Calculated properties

Y2C3N6 (C2/m, monoclinic) by PET-MAD-S 1.6 (machine-learned potential) (remark: without LO-TO splitting) -> top zone-centre optical mode 2043 1/cm
Au3Cu5 (Cmmm, orthorhombic), under 3 GPa by PBEsol (remark: without LO-TO splitting) -> top zone-centre optical mode 224 1/cm
ordered Sn0.5Ge0.5 (P3m1, trigonal) by GFN1-xTB (tight binding) (remark: without LO-TO splitting) -> top zone-centre optical mode 240 1/cm
AcAgOSe (P4/nmm, tetragonal), (110) in-plane biaxial strain of +1.5% by PBEsol (remark: without LO-TO splitting) -> top zone-centre optical mode 414 1/cm
Ti3Rh2Pt (P4/mmm, tetragonal) by SOGGA11 (remark: without LO-TO splitting) -> top zone-centre optical mode 270 1/cm
CsCo2P2 (I4/mmm) by PBEsol (remark: without LO-TO splitting) -> top zone-centre optical mode 400 1/cm
ordered Si0.4375Ge0.5625 (P3m1, trigonal) by r2SCAN (remark: without LO-TO splitting) -> top zone-centre optical mode 485 1/cm
MgY2GeO6 (R-3, rhombohedral) by PBEsol (remark: without LO-TO splitting) -> top zone-centre optical mode 710 1/cm
tetragonal SrHfO3 (I4/mcm) by PBEsol (remark: without LO-TO splitting) -> top zone-centre optical mode 817 1/cm
MnZnSn (P4/nmm) by HISS (remark: not the ground state; without LO-TO splitting) -> top zone-centre optical mode 202 1/cm
TiNbCSi (Pmm2, orthorhombic) by PBEsol (remark: without LO-TO splitting) -> top zone-centre optical mode 694 1/cm
AuBiOS (Cmme, orthorhombic) by LDA (remark: without LO-TO splitting) -> top zone-centre optical mode 438 1/cm
Sc3Ag2Zn (P4/mmm) by MACE-MPA-0 (machine-learned potential) (remark: without LO-TO splitting) -> top zone-centre optical mode 175 1/cm
Bi2Sb4O8Te (P-1, triclinic) by MACE-MPA-0 (machine-learned potential) (remark: without LO-TO splitting) -> top zone-centre optical mode 644 1/cm
PdSe2F (C2221) by SevenNet-0 (machine-learned potential) (remark: without LO-TO splitting) -> top zone-centre optical mode 241 1/cm
TiSe2 (P42/mnm) by AM05 (remark: without LO-TO splitting) -> top zone-centre optical mode 321 1/cm